Simulation summary

* ScNiCuAl [F-43m]: MACE-MPA-0 (machine-learned potential) bulk modulus 112 GPa
* InAl4PAs4 [Cm]: HSE mean distance from Al to its 4 nearest neighbours 2.450 Å